Benchmark for ScRh2 (Fd-3m)

Band gap
- lab: 0 eV (Laves, a metal, no gap)
- calculated, DFT-r2SCAN: 0.00 eV